First-principles data

* rutile (TiO<sub>2</sub>), point defect Cr<sub>Ti</sub>, charge +1, spin 1/2, about C1 symmetry, nucleus: Ti with 6 O at 1.90 to 2.01 Å, 2.94 Å from the atom with the most spin: HSE06 (remark: hardly checked against measurements for such a metal) isotropic ⁴⁷Ti hyperfine coupling a -8.10 MHz, axial ⁴⁷Ti hyperfine coupling b (A∥ = a + 2b) -0.59 MHz
* tetragonal SrTiO3 (space group I4/mcm), Co on Ti's site, charge +1, spin 1, about C1 symmetry, nucleus: Ti with 6 O at 1.84 to 2.11 Å, 3.96 Å from the atom with the most spin: PBEsol on HSE06 geometries (remark: hardly checked against measurements for such a metal; a lower, rearranged state exists; some of the distortion may be the host's own) isotropic ⁴⁷Ti hyperfine coupling a 0.00 MHz, axial ⁴⁷Ti hyperfine coupling b (A∥ = a + 2b) 0.11 MHz